Calculated properties

Calculations on gaseous GeH3Et (name: ethylgermane) with binary-encounter-Bethe (BEB) theory on G0W0 levels//ωB97X-D3(BJ) (remark: not checked against measurements) yield a σ_ion (total, electron impact, 100 eV) of 10.3 Å², a σ_ion (total, electron impact, 200 eV) of 7.81 Å², a σ_ion (total, electron impact, 500 eV) of 4.43 Å² and a σ_ion (total, electron impact, 1000 eV) of 2.64 Å².
With binary-encounter-Bethe (BEB) theory on G0W0 levels//ωB97X-D3(BJ), we obtain for gaseous Sb(CF3)3 (name: tris(trifluoromethyl)antimony) (remark: not checked against measurements) a σ_ion (total, electron impact, 100 eV) of 18.3 Å², a σ_ion (total, electron impact, 200 eV) of 16.6 Å², a σ_ion (total, electron impact, 500 eV) of 10.9 Å² and a σ_ion (total, electron impact, 1000 eV) of 6.95 Å².
With binary-encounter-Bethe (BEB) theory on G0W0 levels//ωB97X-D3(BJ), we obtain for gaseous Zr(OH)4 (name: tetrahydroxozirconium) (remark: not checked against measurements) a σ_ion (total, electron impact, 100 eV) of 13.0 Å², a σ_ion (total, electron impact, 200 eV) of 11.0 Å², a σ_ion (total, electron impact, 500 eV) of 6.79 Å² and a σ_ion (total, electron impact, 1000 eV) of 4.20 Å².
With binary-encounter-Bethe (BEB) theory on G0W0 levels//ωB97X-D3(BJ), we obtain for gaseous SF2Br (name: bromodifluorosulfur) (remark: not checked against measurements) a σ_ion (total, electron impact, 100 eV) of 9.22 Å², a σ_ion (total, electron impact, 200 eV) of 7.71 Å², a σ_ion (total, electron impact, 500 eV) of 4.73 Å² and a σ_ion (total, electron impact, 1000 eV) of 2.92 Å².
Calculations on gaseous GaMeCl2 (name: dichloro(methyl)gallium) with binary-encounter-Bethe (BEB) theory on G0W0 levels//ωB97X-D3(BJ) (remark: not checked against measurements) yield a σ_ion (total, electron impact, 100 eV) of 12.1 Å², a σ_ion (total, electron impact, 200 eV) of 9.69 Å², a σ_ion (total, electron impact, 500 eV) of 5.87 Å² and a σ_ion (total, electron impact, 1000 eV) of 3.64 Å².
With binary-encounter-Bethe (BEB) theory on G0W0 levels//ωB97X-D3(BJ), we obtain for gaseous CCl2Br2 (name: dibromodichloromethane) (remark: not checked against measurements) a σ_ion (total, electron impact, 100 eV) of 15.9 Å², a σ_ion (total, electron impact, 200 eV) of 12.1 Å², a σ_ion (total, electron impact, 500 eV) of 6.86 Å² and a σ_ion (total, electron impact, 1000 eV) of 4.09 Å².
Calculations on gaseous MoO2Cl2(py) (name: dichlorodioxo(pyridine)molybdenum) with binary-encounter-Bethe (BEB) theory on G0W0 levels//ωB97X-D3(BJ) (remark: not checked against measurements) yield a σ_ion (total, electron impact, 100 eV) of 26.6 Å², a σ_ion (total, electron impact, 200 eV) of 21.5 Å², a σ_ion (total, electron impact, 500 eV) of 12.8 Å² and a σ_ion (total, electron impact, 1000 eV) of 7.78 Å².
Calculations on gaseous MgClBr (name: bromochloromagnesium) with binary-encounter-Bethe (BEB) theory on G0W0 levels//ωB97X-D3(BJ) (remark: not checked against measurements) yield a σ_ion (total, electron impact, 100 eV) of 9.59 Å², a σ_ion (total, electron impact, 200 eV) of 7.08 Å², a σ_ion (total, electron impact, 500 eV) of 3.92 Å² and a σ_ion (total, electron impact, 1000 eV) of 2.32 Å².
Calculations on gaseous (CH2SiH2)3 (name: 1,3,5-trisilacyclohexane) with binary-encounter-Bethe (BEB) theory on G0W0 levels//ωB97X-D3(BJ) (remark: not checked against measurements) yield a σ_ion (total, electron impact, 100 eV) of 19.7 Å², a σ_ion (total, electron impact, 200 eV) of 14.9 Å², a σ_ion (total, electron impact, 500 eV) of 8.35 Å² and a σ_ion (total, electron impact, 1000 eV) of 4.97 Å².
With binary-encounter-Bethe (BEB) theory on G0W0 levels//ωB97X-D3(BJ), we obtain for gaseous AlOF (name: fluorooxoaluminium) (remark: not checked against measurements) a σ_ion (total, electron impact, 100 eV) of 5.80 Å², a σ_ion (total, electron impact, 200 eV) of 4.87 Å², a σ_ion (total, electron impact, 500 eV) of 3.01 Å² and a σ_ion (total, electron impact, 1000 eV) of 1.86 Å².
Calculations on gaseous TaHCl4 (name: tetrachlorohydridotantalum) with binary-encounter-Bethe (BEB) theory on G0W0 levels//ωB97X-D3(BJ) (remark: not checked against measurements) yield a σ_ion (total, electron impact, 100 eV) of 17.4 Å², a σ_ion (total, electron impact, 200 eV) of 13.5 Å², a σ_ion (total, electron impact, 500 eV) of 7.73 Å² and a σ_ion (total, electron impact, 1000 eV) of 4.64 Å².
Calculations on gaseous NiF(OH) (name: fluoro(hydroxo)nickel) with binary-encounter-Bethe (BEB) theory on G0W0 levels//ωB97X-D3(BJ) (remark: not checked against measurements) yield a σ_ion (total, electron impact, 100 eV) of 6.55 Å², a σ_ion (total, electron impact, 200 eV) of 6.18 Å², a σ_ion (total, electron impact, 500 eV) of 4.29 Å² and a σ_ion (total, electron impact, 1000 eV) of 2.81 Å².
Calculations on gaseous SnMe2Br2 (name: dibromodimethyltin) with binary-encounter-Bethe (BEB) theory on G0W0 levels//ωB97X-D3(BJ) (remark: not checked against measurements) yield a σ_ion (total, electron impact, 100 eV) of 17.7 Å², a σ_ion (total, electron impact, 200 eV) of 13.2 Å², a σ_ion (total, electron impact, 500 eV) of 7.42 Å² and a σ_ion (total, electron impact, 1000 eV) of 4.41 Å².
Calculations on gaseous SnMe3F (name: fluorotrimethyltin) with binary-encounter-Bethe (BEB) theory on G0W0 levels//ωB97X-D3(BJ) (remark: not checked against measurements) yield a σ_ion (total, electron impact, 100 eV) of 14.0 Å², a σ_ion (total, electron impact, 200 eV) of 11.1 Å², a σ_ion (total, electron impact, 500 eV) of 6.54 Å² and a σ_ion (total, electron impact, 1000 eV) of 3.97 Å².
Calculations on gaseous LaCl3(SMe2) (name: trichloro(dimethyl sulfide)lanthanum) with binary-encounter-Bethe (BEB) theory on G0W0 levels//ωB97X-D3(BJ) (remark: not checked against measurements) yield a σ_ion (total, electron impact, 100 eV) of 24.7 Å², a σ_ion (total, electron impact, 200 eV) of 18.9 Å², a σ_ion (total, electron impact, 500 eV) of 10.7 Å² and a σ_ion (total, electron impact, 1000 eV) of 6.42 Å².
Calculations on gaseous ICl3 (name: iodine trichloride) with binary-encounter-Bethe (BEB) theory on G0W0 levels//ωB97X-D3(BJ) (remark: not checked against measurements) yield a σ_ion (total, electron impact, 100 eV) of 14.7 Å², a σ_ion (total, electron impact, 200 eV) of 11.1 Å², a σ_ion (total, electron impact, 500 eV) of 6.22 Å² and a σ_ion (total, electron impact, 1000 eV) of 3.70 Å².